* ZrI3 (Pmmn): MACE-MPA-0 (a learned potential that was trained on PBE), at its own relaxed structure and not DFT's (remark: in space group P6_3/mcm) formation enthalpy -1.0 eV per atom; vs experiment: ZrI3 (phase not stated): formation enthalpy -1.0299 eV/atom (298 K)